We ran DFT (r2SCAN) on Al3Sc (L12, Cu3Au structure type), Σ5 (310)[001] symmetric tilt GB, Co on Al site (substituting for Al 1.2 Å from the boundary plane, one solute atom per 1.06 nm²) (remark: not checked against measurements) and found that its segregation energy relative to a substitutional site in bulk Al3Sc (negative = favorable segregation) is -0.36 eV. When SiHOC(CH3)(CHC(CH3)(O)) on the (111) surface of platinum is calculated with rev-vdW-DF2, the shortest O–Pt bond length between adsorbate and surface is 2.19 Å, the shortest C–Pt bond length between adsorbate and surface is 2.12 Å, the shortest Si–Pt bond length between adsorbate and surface is 2.31 Å, the length of the longest C-C bond within the adsorbed species is 1.53 Å, the longest C-O bond length in the adsorbate is 1.41 Å and the oxygen–silicon bond length in the adsorbate is 1.67 Å. When the gas-phase ligand exchange W(CH3)6 + Zn(C2H5)2 → W(C2H5)(CH3)5 + Zn(C2H5)(CH3) is calculated with PW6B95-D3(BJ)//ωB97X-D3(BJ) (remark: not checked against measurements), the enthalpy change from reactants to products at 298 K is -21.3 kJ mol⁻¹. When a Ti–Si defect pair (Ti_Hf–Si_Hf) in hafnon (HfSiO4) (in its lowest form at each charge) is calculated with DFT (r2SCAN) (remark: the supercell may bias an open shell's anisotropy; not checked against measurements), the dΔE_f/dε for (001) in-plane biaxial strain (positive in tension), q = -1, εF = 0 at the VBM is 368 meV/%, the dE_f/dε for uniaxial stress ∥ [100] (ε > 0 in tension, q = -1, EF = E_VBM, min. over orientations) is 117 meV/% and the max. dE_f/dε over orientations (uniaxial stress ∥ [100], tensile ε > 0, q = -1, EF = E_VBM) is 232 meV/%. When an intermediate of the gas-phase ligand exchange Rh(MeCp)(chd) + AlCl3 → Rh(chd)Cl + Al(MeCp)Cl2 (singlet, with both the old and the new bonds; chd: 1,3-cyclohexadiene) is calculated with ωB97M-V//ωB97X-D3(BJ) (remark: not checked against measurements), the relative enthalpy ΔH at 298 K (isolated reactants taken as zero) is -43.6 kJ mol⁻¹. When a F–Mo defect pair (F_i–Mo_In) in bixbyite In2O3 (#206) (charge 0, spin 1, on the In site with 6 O at a mean 2.19 Å, about C1 symmetry) is calculated with r2SCAN on HSE06 geometries, the total spin population on the F atoms is 0.03 electrons, the total spin population on the In atoms is 0.07 electrons, the total spin population on the Mo atoms is 1.61 electrons and the total spin population on the O atoms is 0.29 electrons. When a Zn atom (with a share of the trapped electrons; neighbours O at 1.90, 2.10 and 2.15 Å; nearest metal Zn at 2.37 Å; 1.97 Å from the defect) at an O vacancy holding one H (charge -1; as H on metal; the missing O was bonded to 4 Zn; nearest metals Zn at 1.8 Å, Zn at 1.8 Å, Zn at 2.0 Å, Zn at 2.2 Å and Ga at 3.1 Å) in a-Ga-Zn-O (cation ratio Ga:Zn = 1:2) is calculated with LAK on r2SCAN geometries (remark: such values missed their lab check; a learned potential made the glass; it may ionize in a larger cell; metals trap two of the electrons, and in HSE06 such forms are almost never as stable as charge +1), the ⁶⁷Zn quadrupolar coupling constant C_Q is -31.6 MHz and the asymmetry parameter of the nuclear quadrupole interaction is 0.33. We ran DFT (r2SCAN) on an O atom (bonded to 2 In, 1 Ga and 1 Zn; 3.00 Å from the defect) at interstitial H (charge -1; as H on metal; nearest metals Ga at 1.9 Å, In at 1.9 Å, Ga at 3.0 Å, Ga at 3.2 Å and Ga at 3.3 Å) in non-crystalline In–Ga–Zn oxide with [In]:[Ga]:[Zn] = 2:3:1 (remark: not checked against measurements; a learned potential made the glass; usually not the lowest form at this charge; without the cell's charged background, about 0.2 eV higher per unit of positive charge; with the core hole its sign may differ) and found that its O 1s binding energy shift in the initial-state approximation, relative to the O mean in the pristine film is -0.04 eV and its initial-state oxygen 1s core-electron binding energy minus that of the same atom without the defect is -0.21 eV. We ran DFT (r2SCAN) on an O atom (bonded to 1 Ga and 3 Zn; 3.17 Å from the defect) at an O vacancy (charge 0; the missing O was bonded to 1 Ga and 2 Zn; nearest metals Ga at 1.4 Å, Zn at 1.5 Å, Zn at 1.8 Å, Ga at 3.3 Å and Ga at 3.4 Å) in a-Ga-Zn-O (cation ratio Ga:Zn = 1:1) (remark: not checked against measurements; a learned potential made the glass; with the core hole its sign may differ) and found that its O 1s binding energy shift in the initial-state approximation, relative to the O mean in the pristine film is 0.44 eV and its initial-state oxygen 1s core-electron binding energy minus that of the same atom without the defect is -0.04 eV. We ran HISS on H interstitial in amorphous In-Sn-Zn-O (In:Sn:Zn = 3:1:2) (remark: a learned potential made the glass; not checked against measurements) and found that its SD over sites of the (+1/-1) CTL (hydridic H only at q = -1) is 0.22 eV. We ran PBEsol ΔSCF on r2SCAN+rVV10 geometries on a surface F atom (bonded to C of the adsorbate; 0.3 Å above the adsorbate-free surface's top heavy atom) beside reacted CF2 (turned into CF3 (with F from the slab, on Si)) on (101) face of alpha-cristobalite (SiO2) bearing 4.9 fluorine atoms per square nanometer (coverage 0.61 per nm²) (remark: its lab check passed, but had no case like this; other products may be lower) and found that its BE(F 1s) relative to E_vac of the surface prior to adsorption (single-line experimental calibration) is 693.58 eV. When an Al atom (in AlCl2; bonded to 2 Cl, and to Co of the surface) of reacted AlMeCl2 (split into AlCl2 (on Co) and CH3 (on Si)) on clean Si-Co-Si trilayer-terminated CoSi2(111) (coverage 0.91 per nm²) is calculated with RPBE ΔSCF on r2SCAN+rVV10 geometries (remark: its lab check passed, but had no case like this; its calibration, in a metal, may not carry over; other products may be lower), the Al 2p3/2 binding energy (referenced to the Fermi level, calibrated to one measured line) is 73.52 eV. When aqueous-phase Ge–F scission of Ge(OH)3-F by HF (3 further explicit waters, etchant at 1 mol/L, associative path) is calculated with ωB97M-V/SMD//B3LYP-D4 (remark: this method missed its lab check), the relative electronic energy of the pre-reactive complex (separated reactants set to zero) is -39.0 kJ mol⁻¹, the ΔE_elec of TS1 (Ge–F formation, H transfer) vs. separated reactants is -34.7 kJ mol⁻¹, the electronic energy of the adduct intermediate relative to the separated reactants is -71.6 kJ mol⁻¹, the ΔE(TS2, Ge–F cleavage + H transfer) vs. separated reactants is -32.3 kJ mol⁻¹ and the Eel(product complex) − Eel(separated reactants) is -38.6 kJ mol⁻¹. We ran DFT (r2SCAN) on an O atom (bonded to 1 Ga and 2 Zn; 3.24 Å from the defect) at an O vacancy holding one H (charge +1; as H on metal; the missing O was bonded to 1 Ga and 3 Zn; nearest metals Ga at 1.8 Å, Zn at 2.0 Å, Zn at 2.5 Å, Zn at 2.7 Å and Ga at 3.2 Å) in a-Ga-Zn-O (cation ratio Ga:Zn = 1:5) (remark: such values missed their lab check; a learned potential made the glass) and found that its oxygen-17 quadrupolar coupling C_Q is 5.90 MHz and its asymmetry parameter of the nuclear quadrupole interaction is 0.10. When 4H-SiC (space group P6₃mc) in which Cd replaces 6.25% of the Si atoms (3.0×10²¹ cm⁻³) (periodic array of neutral dopants, site beside 4 C (hexagonal), at the undoped r2SCAN lattice, site symmetry 3m, no spin-orbit coupling) is calculated with TASK on r2SCAN geometries (remark: not checked against measurements; another form is close in energy, and other methods may prefer it; one dopant per cell can't show mixed charge states), the number of free charge carriers in the host bands per impurity atom is 0.00. We ran transition-state theory on RPBE with r2SCAN+rVV10's prefactor on a Sb adatom on W(110) (remark: the same calculation in r2SCAN+rVV10 missed its lab check on barriers) and found that its single-path hopping rate in the most favourable direction at 25 °C is 170 s⁻¹, its single-path hopping rate in the most favourable direction at 100 °C is 18000 s⁻¹, its single-path hopping rate in the most favourable direction at 250 °C is 3.6e+06 s⁻¹ and its single-path hopping rate in the most favourable direction at 400 °C is 7e+07 s⁻¹.